First-principles data

Hf1 N1 (#225), free-standing (111) nanofilm (thickness 1.69 nm), 13-layer slab, Hf-terminated on both sides by r²SCAN (remark: magnetic here, unlike the bulk, perhaps spuriously; functionals differ widely on its moments) → maximum magnetic moment per atomic site 0.33 Bohr magnetons, lowest signed atom-resolved magnetic moment (positive along the largest moment) -0.03 Bohr magnetons, sum of local magnetic moments per 13-atom cell 0.62 Bohr magnetons